Relaxed structures from a DFT study of interstitial O in a stack of amorphous Al2O3 between TiN(001) electrodes with 5.2 more O per nm²

They can include metastable forms and reference structures, such as a clean host or a free molecule. Learned potentials proposed many of the starting structures, and made any amorphous part.

A periodic cell (Al68N65O114Ti65), relaxed in HSE06:
312
Lattice="10.79 0 0 0 10.79 0 0.1492 -0.0123 27.499" pbc="T T T"
N 0.969 0.532 0.143
N 9.302 2.174 0.143
Ti 8.828 4.14 0.074
N 0.173 4.601 0.126
Ti 2.302 5.019 0.091
N 4.324 5.456 0.116
N 8.478 6.349 0.142
Ti 10.617 6.844 0.115
Ti 8.054 8.475 0.09
N 5.149 1.309 0.165
N 2.667 2.974 0.155
N 6.809 3.817 0.153
N 5.939 7.939 0.218
N 10.115 8.824 0.207
N 3.486 9.608 0.223
N 7.625 10.446 0.164
N 1.827 7.148 0.263
N 8.878 4.23 2.131
N 9.704 0.095 2.172
Ti 0.947 0.536 2.248
N 3.074 0.906 2.211
Ti 5.168 1.355 2.231
N 7.213 1.738 2.191
Ti 9.267 2.078 2.228
N 0.585 2.564 2.165
Ti 2.728 2.971 2.238
N 4.733 3.386 2.196
Ti 6.726 3.811 2.228
Ti 0.221 4.569 2.221
N 2.246 5.043 2.18
N 6.386 5.892 2.162
Ti 8.467 6.363 2.231
N 10.548 6.724 2.195
N 3.894 7.543 2.235
N 8.038 8.39 2.18
N 1.411 9.23 2.228
N 5.55 10.033 2.219
Ti 4.305 5.429 2.266
Ti 1.859 7.131 2.281
Ti 5.923 7.944 2.251
Ti 10.127 8.892 2.278
Ti 3.471 9.642 2.272
Ti 7.659 10.447 2.256
Ti 9.725 0.111 4.318
N 0.995 0.494 4.328
Ti 3.062 0.859 4.346
N 5.144 1.321 4.327
Ti 7.231 1.761 4.318
N 9.298 2.153 4.318
Ti 0.556 2.597 4.305
N 2.65 2.978 4.324
Ti 4.745 3.366 4.336
N 6.804 3.805 4.318
Ti 8.896 4.224 4.282
N 0.161 4.645 4.318
Ti 2.212 5.073 4.297
Ti 6.423 5.864 4.314
N 8.457 6.301 4.322
Ti 10.501 6.675 4.291
N 1.821 7.135 4.35
N 5.972 7.963 4.336
Ti 8.015 8.368 4.299
N 10.117 8.794 4.346
Ti 1.454 9.191 4.338
N 3.48 9.622 4.332
Ti 5.511 10.055 4.348
N 7.628 10.465 4.34
N 4.319 5.47 4.35
Ti 3.915 7.598 4.378
Ti 0.942 0.495 6.417
Ti 5.177 1.366 6.407
N 7.226 1.732 6.44
Ti 9.278 2.109 6.433
N 0.575 2.567 6.42
Ti 2.676 2.991 6.429
Ti 6.777 3.836 6.424
N 8.891 4.228 6.407
Ti 0.181 4.618 6.415
Ti 4.289 5.426 6.442
Ti 8.504 6.358 6.407
N 10.524 6.716 6.43
Ti 1.744 7.12 6.425
Ti 6.018 7.946 6.404
Ti 10.093 8.819 6.44
Ti 3.468 9.627 6.388
Ti 7.681 10.419 6.42
N 9.707 0.08 6.461
N 3.071 0.9 6.465
N 4.732 3.392 6.475
N 2.221 5.058 6.465
N 6.395 5.891 6.464
N 3.899 7.547 6.494
N 8.045 8.377 6.471
N 1.398 9.207 6.457
N 5.564 10.034 6.464
N 1.023 0.482 8.45
N 9.318 2.138 8.439
N 2.661 2.959 8.43
N 6.814 3.812 8.434
N 1.763 7.117 8.445
N 5.131 1.331 8.471
N 0.191 4.667 8.472
N 4.291 5.468 8.501
N 8.441 6.333 8.49
N 5.991 7.972 8.489
N 10.082 8.793 8.514
N 3.489 9.611 8.483
N 7.639 10.429 8.503
Ti 3.943 7.615 8.611
Ti 3.072 0.847 8.668
Ti 8.912 4.18 8.721
Ti 2.128 5.133 8.694
Ti 6.467 5.869 8.685
Ti 5.551 10.042 8.721
Ti 7.218 1.72 8.777
Ti 0.64 2.543 8.843
Ti 4.683 3.337 8.78
Ti 1.415 9.18 8.772
Ti 9.759 0.087 8.873
Ti 7.962 8.451 8.889
Ti 10.396 6.796 8.962
O 9.053 4.164 10.396
O 9.993 0.161 10.537
O 3.145 0.866 10.549
O 7.168 1.716 10.457
O 0.909 2.485 10.511
O 4.562 3.626 10.518
O 2.389 5.201 10.492
O 6.174 5.715 10.463
O 3.861 7.302 10.482
O 1.546 8.968 10.469
O 5.543 9.979 10.535
Al 4.293 5.523 10.687
O 10.102 6.95 10.674
O 7.869 8.56 10.802
Al 2.602 8.076 11.529
Al 4.37 0.109 11.684
Al 2.107 1.862 11.739
Al 9.206 7.971 11.847
Al 6.829 9.712 11.958
Al 6.603 4.85 12.072
Al 7.239 1.585 12.239
Al 9.075 4.233 12.172
Al 1.649 5.011 12.189
O 2.579 3.489 12.344
O 3.578 9.347 12.308
Al 10.076 0.076 12.363
O 8.231 10.757 12.381
O 4.799 5.267 12.481
O 1.951 6.771 12.529
O 10.395 9.098 12.543
O 5.901 0.361 12.609
O 8.838 2.457 12.56
O 6.19 3.1 12.615
O 10.751 4.659 12.576
O 1.003 0.872 12.701
Al 4.381 3.351 12.664
O 3.836 1.484 12.815
O 6.047 8.59 13.238
O 8.595 7.804 13.546
Al 4.371 8.744 13.76
O 9.994 0.565 14.244
Al 9.309 2.397 14.249
Al 10.384 8.369 14.188
O 1.824 4.982 14.335
O 8.955 4.257 14.363
Al 10.779 4.658 14.449
Al 1.905 6.859 14.427
O 3.797 7.17 14.362
O 1.449 8.631 14.415
Al 0.953 1.215 14.488
O 4.278 3.914 14.469
Al 4.776 5.647 14.498
O 6.544 6.09 14.507
O 10.674 6.59 14.496
Al 7.109 7.995 14.545
Al 4.049 1.025 14.58
O 0.188 2.828 14.671
O 2.571 1.926 14.86
O 3.829 10.051 14.87
Al 2.658 3.629 15.123
O 8.06 1.614 15.2
Al 7.816 5.162 15.337
O 7.405 9.721 15.365
Al 8.854 10.713 15.474
O 9.869 9.112 15.728
Al 2.279 9.523 15.652
O 1.323 0.158 15.914
O 5.167 1.509 15.872
Al 6.72 2.274 16.014
O 1.527 6.855 16.233
O 6.112 7.936 16.215
O 6.94 3.982 16.286
O 8.681 6.359 16.335
Al 10.538 6.492 16.308
O 10.671 4.743 16.404
O 4.433 5.593 16.449
O 2.31 3.713 16.901
Al 6.898 9.341 17.013
Al 5.511 6.678 17.244
O 2.831 8.812 17.211
O 8.917 0.112 17.329
Al 0.608 3.634 17.51
Al 9.809 9.245 17.527
O 10.845 1.956 17.59
Al 1.352 0.677 17.661
Al 3.566 4.679 17.722
O 3.25 0.93 17.828
Al 5.029 1.477 17.825
O 6.832 1.933 17.76
Al 1.741 7.435 17.841
O 10.512 7.471 17.877
Al 8.31 6.738 18.033
O 8.147 8.509 17.99
O 5.652 10.166 18.01
O 6.785 5.834 18.147
O 0.591 9.866 18.057
O 4.786 3.413 18.193
Al 6.856 3.817 18.173
Al 9.117 1.653 18.326
Al 4.157 9.206 18.258
O 8.718 3.471 18.392
O 2.446 5.887 18.483
O 4.75 7.558 18.563
O 0.382 3.958 19.319
O 9.214 6.134 19.489
O 1.472 0.719 19.571
Al 3.199 1.04 19.636
O 1.446 7.814 19.646
O 5.008 1.261 19.732
Al 9.449 4.374 19.704
Al 0.949 9.795 19.812
O 3.708 9.903 19.823
O 6.591 3.814 19.921
Al 10.455 7.415 19.937
O 4.342 5.318 19.976
O 9.235 1.219 20.081
O 10.004 9.203 20.096
O 3.055 2.785 20.224
Al 4.805 3.481 20.18
Al 2.775 6.279 20.201
Al 5.258 6.912 20.217
Al 5.634 10.34 20.265
O 6.183 8.542 20.452
Al 1.517 3.488 20.647
Al 8.841 10.341 21.047
O 3.722 7.502 21.137
O 7.101 0.166 21.212
O 1.824 5.16 21.21
O 8.896 3.86 21.314
O 6.576 6.224 21.329
O 1.655 9.783 21.448
Al 6.915 4.388 21.558
Al 3.377 9.201 21.64
Al 9.644 2.124 21.691
O 10.64 6.867 21.682
O 0.558 2.69 21.887
Al 6.99 7.876 21.862
O 4.858 10.166 21.943
O 5.351 3.473 21.962
O 8.509 8.712 22.063
O 9.902 0.332 22.29
Al 0.935 5.77 22.572
Al 6.029 0.421 22.712
Al 0.676 10.458 22.771
Al 9.757 7.807 22.913
O 7.309 4.639 23.306
O 9.033 2.449 23.437
O 1.644 0.942 23.543
O 4.729 1.396 23.483
O 2.763 3.552 23.49
O 0.243 8.881 23.527
O 3.03 9.455 23.501
Al 4.507 3.342 23.57
O 0.135 4.578 23.646
O 2.012 6.721 23.606
O 6.427 7.759 23.553
Al 1.253 2.733 23.655
Al 9.014 4.31 23.712
O 4.705 5.298 23.841
O 9.014 6.47 23.771
O 7.324 10.639 23.832
Al 3.308 0.395 24.016
Al 6.307 5.963 23.994
Al 1.838 8.374 24.249
Al 8.525 1.076 24.479
Al 3.25 5.855 24.596
Al 6.955 9.062 24.683
O 4.865 3.321 25.449
O 9.705 0.249 25.504
O 0.697 2.877 25.476
Al 0.335 4.755 25.543
O 9.203 4.525 25.565
Al 8.754 6.471 25.557
O 3.775 7.284 25.563
O 3.253 0.751 25.704
O 7.446 1.806 25.653
O 2.141 5.09 25.73
O 6.909 6.016 25.653
O 8.228 8.294 25.662
O 5.683 9.713 25.672
O 10.631 6.55 25.797
O 1.58 9.073 25.787
Ti 4.89 3.352 27.14
Ti 9.859 0.102 27.245
Ti 0.76 2.51 27.307
Ti 3.984 7.53 27.295
Ti 3.238 0.891 27.402
Ti 7.331 1.699 27.364
Ti 5.643 9.984 27.397
Ti 6.478 5.905 27.491
Ti 1.573 9.254 27.485
